Simulation summary

bare (001) surface of C54-TiSi₂, Mo atom (bonded to 6 F, and to 2 Si of the surface) of intact adsorbed MoF6, surface coverage 0.64 nm⁻² by r2SCAN on r2SCAN+rVV10 geometries (remark: the thin slab distorts; the surface is metastable, as it has a lower form; partly dissociated, with a bond stretched by over 18%; at best metastable, as a reacted form is lower; a bond of the surface opens) -> Bader charge on Mo in the ground state 1.72 e, final-state Bader charge of Mo, including the core-hole charge 1.36 e, adsorbate's uptake of Bader electrons in response to core ionisation (overstates the charge transfer) 1.22
amorphous multicomponent oxide with In, Ga and Zn cations in a mole ratio of 1:2:1, O atom (bonded to 1 In, 2 Ga and 1 Zn; 3.17 Å from the defect) at an O vacancy holding one H (charge +1; as H on metal; the missing O was bonded to 3 Ga; nearest metals Ga at 1.9 Å, Ga at 2.3 Å, Ga at 2.3 Å, Zn at 2.5 Å and Ga at 3.4 Å) by r2SCAN meta-GGA (remark: such values missed their lab check; a learned potential made the glass) -> ¹⁷O quadrupole coupling constant (C_Q) 1.74 MHz, EFG asymmetry parameter η 0.31
gas-phase oxidative addition CuCp + NH3 → CuH(NH2)Cp by r2SCAN-D4//ωB97X-D3(BJ) (remark: the same calculation in ωB97M-V missed its lab check on activation energies) -> enthalpy of activation at 298 K (triplet pathway, from separated reactants) 157.5 kJ/mol
amorphous Ga-Zn oxide (Ga:Zn = 1:5), O atom (bonded to 4 Zn; 3.31 Å from the defect) at an O vacancy holding two H (charge +2; as one H on metal and a hydroxyl; the missing O was bonded to 4 Zn; nearest metals Zn at 2.1 Å, Zn at 2.2 Å, Zn at 2.3 Å, Zn at 2.8 Å and Zn at 3.7 Å) by r2SCAN meta-GGA (remark: not checked against measurements; a learned potential made the glass; without the cell's charged background, about 0.2 eV higher per unit of positive charge; with the core hole its sign may differ) -> initial-state ΔBE(O 1s) vs. the O mean in the defect-free film 0.32 eV, initial-state ΔBE(O 1s) vs. the same atom without the defect 0.22 eV
the gas-phase dissociative ionization e⁻ + Ir(allyl)(CO) → Ir(CO)⁺ + allyl + 2 e⁻ by PBE0-D3(BJ)//ωB97X-D3(BJ) (remark: not checked against measurements) -> thermochemical onset at 0 K 11.52 eV
MeOH adsorbed on bare α-Al2O3(0001), coverage 0.73 per nm², intact by r2SCAN+rVV10 -> d_min(O_ads-Al_surf) 1.90 Å, maximum change in C–O bond length upon adsorption 0.037 Å, maximum change in O–H bond length upon adsorption 0.010 Å, maximum change in C–H bond length upon adsorption -0.007 Å
gas-phase dissociative ionization e⁻ + c-C4F8 → c-C4F7⁺ + F + 2 e⁻, parent molecule: octafluorocyclobutane by PBE0-D3(BJ)//ωB97X-D3(BJ) -> thermochemical onset at 0 K 14.86 eV
gas-phase dissociative ionization e⁻ + BuPO3H2 → CH3CH2CH2CH2P(O)OH + OH⁺ + 2 e⁻, parent molecule: butylphosphonic acid by CCSD(T)//ωB97X-D3(BJ) (remark: not checked against measurements) -> thermochemical onset at 0 K 18.07 eV
HBr/SiO₂(0001) (α-quartz, 3.5 molecules nm⁻² adsorbed on the clean siloxane-bridged surface), removal of one surface atom as H2O(g), simulation cell with a 1.44 nm² cross-section parallel to the surface by HSE06//r2SCAN+rVV10 (remark: not checked against measurements; a rebuilt layer, which a real surface needn't reach; an upper bound) -> E_rem, lowest value among the sites found, any ligands sourced from the surface 1.25 eV
F_Si in CoSi₂(111) (Si termination, depth 6.1 Å) by rev-vdW-DF2 (remark: this method missed its lab check on pure metals; the thin clean slab is slightly more stable with its upper planes slid) -> E_f(F_Si) vs. HF(g) − 0.5 H₂(g) and solid Si 2.76 eV
cubic boron arsenide (space group No. 216), Niᵢ, N_defect = 1E+20 cm-3, zero defect charge by r2SCAN + T-matrix and Boltzmann transport (remark: this method missed its lab check; rough, as an atom is too loosely held to be harmonic) -> phonon thermal conductivity at room temperature including only the defect's force-constant perturbation and not its mass 147 W m⁻¹ K⁻¹
HfSiO4 (space group I41/amd), vacancy of O, net spin 1 μB at charge -1 and 0 μB at charge -2 by DD-r2SCAN (remark: one charge is never the lowest (negative U); the spin is unsure; a lower electronic state was found) -> ε(−/2−) − Ev 7.16 eV, Ec − ε(−/2−) 1.42 eV